Simulation summary

WMo3Fe8 [P3m1]
functional: r²SCAN
resistivity times mean free path along worst axis: 15.5 ×10⁻¹⁶ Ω m²
spin polarisation of current: 7 %